## SrAu3Ge (C2/m), neutral Au antisite on the Ge site, 30 atoms/cell
PBEsol results
density of electronic states g(E) within roughly 0.4 eV on either side of the Fermi level: 0.356 states/eV per atom

## TaTi2Nb12 (I4/m)
r2SCAN-L results
density of electronic states g(E) within roughly 0.4 eV on either side of the Fermi level: 1.474 states/eV per atom

## SrPbSn2O6 (Imm2), neutral Sn monovacancy, supercell size: 30 atoms, reference: pure elements
r2SCAN results
formation energy E_f: 7.28 eV

## Pd6BBi2(111) slab (Fm-3m), 19.3 Å thick film
r2SCAN results
surface energy γ: 0.81 J/m2

## Ta2Mo2C3 (P-1)
r2SCAN results
density of electronic states g(E) within roughly 0.4 eV on either side of the Fermi level: 0.387 states/eV per atom

## Ta2Nb4CN5 (C2/m), (100) surface, 11.3 Å film
PBEsol results
density of electronic states g(E) within roughly 0.2 eV on either side of the Fermi level: 0.310 states/eV per atom

## W2FeB2 (P4/mbm), Al at the B position, 1-in-12 replacement
PBEsol results
density of electronic states g(E) within roughly 0.4 eV on either side of the Fermi level: 0.542 states/eV per atom
near-EF spin polarization: -29.15 %
total magnetization of the cell: 9.668 Bohr magnetons
maximum local spin moment: 1.587 Bohr magnetons

## YAlO3 (R-3c), neutral Al vacancy, 40-atom cell, from the pure elements
LDA results
remark: doubtful: it includes the strain energy of another functional's geometry
formation energy E_f: 13.15 eV

## Ag3AsO4 (P-43n)
rev-vdW-DF2 results
density of electronic states g(E) within roughly 0.4 eV on either side of the Fermi level: 0.316 states/eV per atom

## ZrSiO4 (I41/amd)
HSE06 results
calculated largest energy gap near the Fermi level: 6.490 eV
calculated E_LUMO − E_HOMO: 6.490 eV
experimental value: band gap 6.5 eV (body-centred tetragonal, approximate experimental value)

## Ir10CoNi (Cm)
PET-OMat-S (machine-learned potential) results
ΔEf: 0.06 eV per atom

## Ti4C3S (P6_3/mmc), N at the C position (site 2 of 2), 16.7% N doping
PBEsol results
density of electronic states g(E) within roughly 0.4 eV on either side of the Fermi level: 0.349 states/eV per atom